First-principles data

Calculations on the reaction hfac* + NH3* → Hhfac* + NH2* on Rh(211) (Hhfac: hexafluoroacetylacetone (enol), hfac: hexafluoroacetylacetonate) with RPBE//rev-vdW-DF2 (remark: a lower minimum lies just before the saddle) yield an activation energy relative to the separately adsorbed reactants of 1.03 eV. Calculations on A15 Mo₃Al (Pm3̄n) (relaxed using the r2SCAN functional) with r2SCAN+SOC yield a G/A (ballistic) across (001) of 0.561 ×10¹⁵ S/m², a G/A (ballistic) across (110) of 0.491 ×10¹⁵ S/m² and a G/A (ballistic) across (111) of 0.502 ×10¹⁵ S/m². With ωB97X-D3(BJ), we obtain for gaseous MeN=CH2 (name: N-methylmethanimine) a zero-point energy of 1.871 eV, a smallest harmonic wavenumber of 208 1/cm and a maximum harmonic vibrational wavenumber of 3164 1/cm. With transition-state theory on HSE06-D3(BJ)//r2SCAN+rVV10, we obtain for the reaction Mo(CO)6 → Mo(CO)5* + CO at a full inhibitor layer of ethanol (bound by EtOH + OH* → C2H5O* + H2O; 5.4 per nm²), less one molecule per cell, on amorphous Al2O3 with 7.2 OH per nm² (1.11 nm² cell, gas at 10 Pa) (remark: not checked against measurements; an unconfirmed saddle; one patch of a glass that a learned potential made; the separated products may be too high; the slab has a lower form; with estimated vibrations) a log10 of net reaction events per site per second at 150 °C, disregarding competing reactions of -32.8, a log10 of net reaction events per site per second at 250 °C, disregarding competing reactions of -26.6 and a log10 of net reaction events per site per second at 350 °C, disregarding competing reactions of -22.3. With r2SCAN, we obtain for a Si–F defect pair (Si_Hf–Fᵢ) in baddeleyite-type HfO₂ (charge -1, C1 symmetry, local vibrational mode: the 3rd highest of 4) a kinetic energy distribution (KED) fraction for the more strongly contributing of 2 O atoms located 1.60 Å from the defect Si of 0.42, a fraction of the mode's kinetic energy localized on the defect's Si atom of 0.22, a fractional contribution to the mode's kinetic energy from the smaller contributor of 2 oxygen atoms 1.60 Å from the defect's silicon of 0.18, a fraction of the mode's kinetic energy localized on the defect's F atom of 0.10 and a fraction of the mode's kinetic energy on one O atom 1.63 Å from the defect Si atom of 0.05. Calculations on Mg-doped polar orthorhombic ZrO₂ (Pca2₁) with Mg on 3.12% of cation sites and charge-compensating vacancies on 1.56% of O sites (Zr₃₁MgO₆₃ SQS (one configuration), (111) film strained biaxially by -2%, collective polarization reversal, anions crossing the cation planes, Pbcm-mediated) with HSE06 on r2SCAN+rVV10 geometries (remark: not checked against measurements) yield an energy barrier to polarisation reversal, ΔEb of 141.7 meV per formula unit. Calculations on an O atom (bonded to 1 In, 1 Ga and 1 Zn at 1.84 to 2.09 Å) in amorphous 3:1:2 indium-gallium-zinc oxide (pristine, quenched model 1) with r2SCAN (remark: such values missed their lab check; a learned potential made the glass) yield a ¹⁷O C_Q of 5.55 MHz and an EFG asymmetry parameter η of 0.58. Calculations on the ligand transfer F* + AlCl(CH3)2 → Cl* + AlF(CH3)2, which hands Cl to a top Zr atom (originally bonded to 5 F and 3 O) on surface-fluorinated monoclinic ZrO₂(1̄11) (F coverage: 18.0 atoms/nm²) (lateral cell area of 1.33 nm²) with RPBE//r2SCAN+rVV10 (remark: not checked against measurements; the starting site has a lower form; the surface is metastable, as it has a lower form) yield an adsorption energy of the unreacted molecule (negative = exothermic) of -0.04 eV, a ΔE_rxn (separated reactants → adsorbed products, before desorption) of 0.26 eV and a reaction energy ΔE = E(separated products) − E(separated reactants), lowest-energy surface structure found of 0.34 eV.